amorphous Si3N4 with surface densities of 4.3 NH2 and 4.3 NH per nm², HfI4 adsorbed on a full inhibitor layer of acetic acid (bound by AcOH + NH2* → C2H3O2* + NH3; 4.3 per nm²), less one molecule per cell,, surface cell area 1.16 nm², p = 10 Pa by transition-state theory on optB88-vdW//r2SCAN+rVV10 (remark: not checked against measurements; one patch of a glass that a learned potential made; the slab has a lower form; with estimated vibrations) => common logarithm of the fraction of sites occupied by the intact molecule at equilibrium at 250 °C, disregarding reactions 0.0
bare TiN(100) slab, RuO4 adsorbed on a full inhibitor layer of HCOOH (bound by HCOOH → CHO2* + ½ H2; 5.6 per nm²), less one molecule per cell,, surface cell area 1.78 nm², p = 10 Pa by transition-state theory on r2SCAN+rVV10 (remark: not checked against measurements; with estimated vibrations) => common logarithm of the fraction of sites occupied by the intact molecule at equilibrium at 250 °C, disregarding reactions 0.0
amorphous HfO2 surface bearing 6.7 OH groups per nm², (dimethylamino)trimethylsilane adsorbed, surface cell area 1.19 nm², p = 10 Pa by transition-state theory on rev-vdW-DF2//r2SCAN+rVV10 (remark: not checked against measurements; one patch of a glass that a learned potential made) => common logarithm of the fraction of sites occupied by the intact molecule at equilibrium at 250 °C, disregarding reactions -7.8
Ru(0001), with a full layer of H in fcc hollows, HfCl4 adsorbed, 1.01 nm² cell, gas at 10 Pa by transition-state theory on r2SCAN+rVV10 (remark: not checked against measurements; another reaction may be faster) => common logarithm of the fraction of sites occupied by the intact molecule at equilibrium at 250 °C, disregarding reactions -8.2
amorphous SiO2 surface bearing 4.1 OH groups per nm², pentakis(dimethylamido)tantalum adsorbed, surface cell area 1.45 nm², p = 10 Pa by transition-state theory on HSE06-D3(BJ)//r2SCAN+rVV10 (remark: not checked against measurements; one patch of a glass that a learned potential made; the slab has a lower form) => common logarithm of the fraction of sites occupied by the intact molecule at equilibrium at 250 °C, disregarding reactions -4.0
bare NiAl(110) slab, bis(cyclopentadienyl)ruthenium adsorbed, surface cell area 0.92 nm², p = 10 Pa by transition-state theory on rev-vdW-DF2//r2SCAN+rVV10 (remark: not checked against measurements) => common logarithm of the fraction of sites occupied by the intact molecule at equilibrium at 250 °C, disregarding reactions -7.2
W(110) (clean surface), bis(ethylcyclopentadienyl)ruthenium adsorbed on a full inhibitor layer of (dimethylamino)trimethylsilane (bound by SiMe3(NMe2) → SiC5H14N* + ½ H2; 2.0 per nm²), surface cell area 1.48 nm², p = 10 Pa by transition-state theory on optB88-vdW//r2SCAN+rVV10 (remark: not checked against measurements; with estimated vibrations) => common logarithm of the fraction of sites occupied by the intact molecule at equilibrium at 250 °C, disregarding reactions -6.8
Mo(110) (clean surface), tricarbonyl(trimethylenemethane)ruthenium adsorbed on a full inhibitor layer of aniline (bound by aniline → C6H6N* + ½ H2; 2.6 per nm²), less one molecule per cell,, surface cell area 1.54 nm², p = 10 Pa by transition-state theory on optB88-vdW//r2SCAN+rVV10 (remark: not checked against measurements; the adsorbed molecule has taken so much charge that it has all but reacted; with estimated vibrations) => common logarithm of the fraction of sites occupied by the intact molecule at equilibrium at 250 °C, disregarding reactions 0.0